α-cristobalite SiO2(101) with 4.9 single silanols per nm², loss peak (mostly the O-H stretch of weakly hydrogen-bonded OH bonded to Si) in the infrared difference spectrum (after less before, reacting groups only, field normal to the surface, 20 cm-1 line width) of the step O-Ru(EtCp)* + N2H4 → O-Ru(NHNH2)* + EtCpH (earlier: Ru(EtCp)(dmpd) binds at O-H and loses dmpd as Hdmpd; dmpd = 2,4-dimethylpentadienyl), 1.6 nm² cell; r²SCAN+rVV10 (remark: such values missed their lab check in r2SCAN+rVV10; the product may have lower forms); ω_harm 3684 cm^-1
bare monoclinic HfO2(001), N atom (bonded to 2 H and N, and to Hf of the surface; donating an H bond to O; one of 2 alike) of intact adsorbed N2H4, coverage 0.95 per nm²; PBEsol ΔSCF on r²SCAN+rVV10 geometries (remark: not checked against measurements; the surface is metastable, as it has a lower form); N 1s XPS chemical shift referenced to the N atom bonded to N and 2 H in the free N2H4 molecule 0.96 eV
gaseous Al(OH)3, name: trihydroxoaluminium; binary-encounter-Bethe (BEB) theory on G0W0 levels//ωB97X-D3(BJ) (remark: not checked against measurements); total electron-impact ionization cross section at 15 eV 0.731 Å²; total electron-impact ionization cross section at 20 eV 2.41 Å²; total electron-impact ionization cross section at 30 eV 5.03 Å²; total electron-impact ionization cross section at 50 eV 7.54 Å²; total electron-impact ionization cross section at 70 eV 8.34 Å²; total electron-impact ionization cross section at 100 eV 8.44 Å²
Cl2 adsorbed on bare rutile SnO2(110), coverage 0.78 per nm², reacted: split into Cl (on O) and Cl (on Sn), 1 Cl-Cl bond opened; RPBE-D3//r²SCAN+rVV10 (remark: not checked against measurements; depends on the slab's thickness; other products may be lower); energy of reactive adsorption from the gas phase, negative for exothermic adsorption -1.00 eV
La2Si2O7 (amorphous), one Kr atom; rev-vdW-DF2 on r²SCAN+rVV10 geometries (remark: not checked against measurements; a learned potential made the glass; in some cells a lower path may be missing, or the top is approximate, as no saddle converged, or what the saddle joins is unconfirmed, or one of the path's saddles is unconfirmed, so the barrier may be too low, or the energy may include a settling of the glass, or the gas only turns or shifts at the saddle, or counted from a lower form of the glass); 5-cell median of the bottleneck energy on the easiest diffusion path through the glass, relative to the most stable site 2.87 eV
hydroxylated α-Al2O3(0001), with 15.3 bridging OH per nm², reaction O-H* + Al2Cl6 → O-Al2Cl5* + HCl (first ligand exchange), 1.37 nm² cell; RPBE//r²SCAN+rVV10 (remark: not checked against measurements; other bonds change too); reaction energy from separated reactants to separated products -0.79 eV; reaction energy ΔE from non-interacting reactants to adsorbed products, desorption not included -0.91 eV; desorption energy of the gas-phase product 0.13 eV
shorted metal/Al0.67Sc0.33N/metal structure ((0001)-oriented wurtzite film, Ru(0001) electrodes), 8 cation planes thick, ordered alloy with zigzag chains of the rarer cation, hcp Ru strained to fit the film, abrupt single-domain model, with 2/3 N added for each outermost cation at its top interface, polarized toward the top interface; PBEsol on r²SCAN+rVV10 geometries (remark: not checked against measurements; includes any change in the interface's reconstruction); nitridation energy of the stoichiometric interface (relative to N2 at 0 K, uncorrected) -1.14 eV per N added
HfF4(100) facet, ligand transfer F* + WCl6 → Cl* + WFCl5, which hands Cl to a top Hf atom (originally bonded to 6 F), 1.52 nm² cell; ωB97M-V//r²SCAN+rVV10 (remark: r2SCAN+rVV10 missed its lab check on barriers); activation barrier relative to the adsorbed state 0.71 eV; TS energy relative to separated reactants -0.27 eV; activation energy of the reverse reaction, measured from the adsorbed products 0.74 eV
SiClF3* → SiClF2* + F* on Co/Si-terminated CoSi2(110); harmonic transition-state theory on optB88-vdW//rev-vdW-DF2 (remark: the same calculation in rev-vdW-DF2 missed its lab check on barriers; DFT didn't follow the whole path); lg(k_fwd/s⁻¹) at 200 °C 2.3; lg(k_fwd/s⁻¹) at 300 °C 3.9; lg(k_fwd/s⁻¹) at 400 °C 5.1; base-10 logarithm of the per-site reverse rate constant in s⁻¹ at 300 °C and unit coverages 0.4; log10 of the probability of reaction per surface impingement from the gas at 300 °C -8.8
Cl-terminated Ge(110), neutral As atom on Ge's site, 1.36 nm² cell; r²SCAN+rVV10 (remark: includes the strain of a crowded layer; its electronic state is in doubt); mean As–host bond distance with As in the 3rd atomic layer 2.50 Å
wurtzite GaN in P63mc, no. 186, Sc–B complex (Sc(Ga)–B(Ga)), charge 0, atom: Sc with 4 N at 2.05 to 2.10 Å, part of the defect; r²SCAN ΔSCF (remark: such values missed their lab check, which had only other elements); ΔEB(Sc 2p) relative to Sc_Ga (q = 0) 0.11 eV; Sc 2p BE shift due to initial-state effects, relative to the Sc-on-Ga defect at q = 0 0.16 eV; final-state relaxation contribution to the Sc 2p BE shift (reference: Sc on the Ga sublattice at charge 0) -0.05 eV
monoclinic (P21/c) ZrO2 with Y on 6.25% of the cation sites and W on 3.12% of the cation sites, stress-free, one quasi-random Zr29Y2WO64 cell; DFT-r2SCAN; εr^S (static, mean) 20.7; lowest principal static dielectric constant at constant strain 16.7; ε2^S (static, ε1^S ≤ ε2^S ≤ ε3^S, principal values) 21.7; largest principal static dielectric constant at fixed strain 23.6
monoclinic ZrO2, Ni in an interstitial position, charge +2, no free-carrier scattering, 1e20 defects/cm³, axes a < b < c; HSE06 (partly with r²SCAN force constants) + T-matrix and Boltzmann transport (remark: the same calculation in r2SCAN missed its lab check on dopants that give free carriers; the defect's scattering is probably a little low; the host's anharmonic force constants fit less well than usual); lattice thermal conductivity along the a axis at 300 K 9.52 W m-1 K-1; lattice thermal conductivity along the b axis at 300 K 10.3 W m-1 K-1; lattice thermal conductivity perpendicular to the ab plane at 300 K 8.30 W m-1 K-1
NiSi2 in Fm-3m, no. 225, Ca diffusing by the vacancy mechanism, on Si's site, paired with a vacancy of Si; DFT-r2SCAN; net Bader charge of the Ca atom in the transition state 1.26 e; magnetic moment of Ca at the transition state 0 μ_B; defect relaxation volume in the saddle-point configuration 5.7 Å³; shortest Ca–Ni separation in the transition-state geometry 2.45 Å; shortest Ca–Si separation in the transition-state geometry 2.81 Å
SiH2Cl adsorbed on Si-terminated MnP-type RhSi(011) (axes b < a < c) precovered with 12.6 Si per nm², 1.58 nm² cell; rev-vdW-DF2 (remark: this method missed its lab check on clean surfaces; the search may have missed a lower arrangement of the layer); E_form (ref. SiH4(g), HCl(g), H2(g)) -1.51 eV
pristine GaSb(110), etch step SF4(g) → F (on 1 Ga) + SF3 (on 1 Sb) (SF4 breaking its S-F bond), 1.58 nm² cell; rev-vdW-DF2//r²SCAN+rVV10 (remark: not checked against measurements); product energy minus the sum of the isolated reactant energies -0.73 eV
pristine GaAs(110), etch step *GaF + F2(g) → *GaF-F + F (on 1 As), where F is shared with Ga (F2 splitting its F-F bond; once the site has reacted with 1 F2), 1.35 nm² cell; r²SCAN+rVV10 (remark: the molecule first splits at other atoms; the saddle covers only a later part of the step); out-of-plane dipole change per cell at the transition state (relative to the surface before reaction, positive outwards) -0.18 e Å
beta-Ga2O3, Li–Zn complex (Li(i)–Zn(Ga)), charge +2, spin 1, on the Ga site with 4 O at a mean 1.84 Å, about Cs symmetry, nucleus: Ga with 6 O at 1.92 to 2.06 Å, 2.02 Å from the atom with the most spin, mean of 2 alike; DFT-HSE06 (remark: the isotropic part lacks core polarization); isotropic hf interaction constant a of ⁶⁹Ga -29.0 MHz; Ga-69 dipolar hyperfine constant A_dip (A∥ = A_iso + 2A_dip) 0.21 MHz
AlI2–I bond-breaking step AlI3* → AlI2* + I* on Al-terminated Al3Ti(110) with 3.6 CH3CH(CH3)O nm⁻² preadsorbed, 1.4 nm² cell; harmonic transition-state theory on optB88-vdW//rev-vdW-DF2 (remark: the same calculation in rev-vdW-DF2 missed its lab check on clean surfaces' barriers; the layer rearranges into a higher form than its reference, and a lower one may exist; an adsorbed state may be short-lived; it may split as it lands; the saddle has no imaginary mode on a rigid slab; may be too fast, as any rise to the separated fragments isn't counted); lg(k_fwd/s⁻¹) at 200 °C 10.9; lg(k_fwd/s⁻¹) at 300 °C 11.0; lg(k_fwd/s⁻¹) at 400 °C 11.1
amorphous In-Ga oxide (In:Ga = 1:5), O atom (bonded to 1 In and 2 Ga; 2.61 Å from the defect) at an O vacancy holding one H (charge +1; as H on metal; the missing O was bonded to 1 In and 2 Ga; nearest metals Ga at 1.7 Å, Ga at 1.8 Å, In at 2.6 Å, Ga at 3.3 Å and In at 3.7 Å); DFT-r2SCAN (remark: not checked against measurements; a learned potential made the glass; without the cell's charged background, about 0.2 eV higher per unit of positive charge; with the core hole its sign may differ); O 1s XPS binding energy shift (initial-state approximation) referenced to the mean of all O sites in the defect-free film 0.42 eV; initial-state ΔBE(O 1s) vs. the same atom without the defect 0.54 eV
amorphous GeSe2, one NH3 molecule; transition-state theory on rev-vdW-DF2 on r²SCAN+rVV10 geometries (remark: not checked against measurements; a learned potential made the glass; uncertain by an order of magnitude or more; a real film may be far more permeable; in some cells a lower path may be missing, or the top is approximate, as no saddle converged, or one of the path's saddles is unconfirmed, so the barrier may be too low); base-10 logarithm of the dilute-gas permeability P in mol/(m s Pa) at 200 °C, median across 5 cells -18.0; base-10 logarithm of the dilute-gas permeability P in mol/(m s Pa) at 400 °C, median across 5 cells -17.2
clean ZnO(10-10) surface (wurtzite, B4), reaction SiH(NMe2)3 → SiH(NMe2)2* + NMe2* (dissociative adsorption), 1.34 nm² cell; r²SCAN+rVV10; ZPE correction to the adsorption energy of the unreacted adsorbed state -0.02 eV; zero-point vibrational energy (ZPVE) correction to the reaction energy of the product relative to the separated reactants -0.04 eV
α-TeO2, C in an interstitial position, in the growth that favours it most, with chemical potentials relative to the elements of -0.92 eV for C; r²SCAN with HSE06 band edges (remark: a lower state may be missing; not checked against measurements); ΔEf(q = +3) with the Fermi energy at the VBM -3.33 eV; ΔEf(q = +2) with the Fermi energy at the VBM -1.59 eV; ΔEf(q = +1) with the Fermi energy at the VBM 1.33 eV
amorphous HfO2 film on amorphous In3GaZn2O8, In atom (bonded to 4 O at 2.17 to 2.31 Å and 1 Zn at 2.65 Å; 1.9 Å from the defect's centre; 1.4 Å into the amorphous In3GaZn2O8 from the interface) at an O vacancy (charge 0; 0.4 Å into the amorphous HfO2 from the interface) in a stack; PBEsol ΔSCF on HSE06 geometries (remark: atoms' shifts narrowly missed their lab check; one small model of the interface); In 3d core-level shift relative to the same atom in the defect-free structure -0.60 eV; initial-state In 3d binding energy shift relative to the same atom in the defect-free structure -0.24 eV; In 3d ΔBE, final-state part (with defect minus without, same atom) -0.36 eV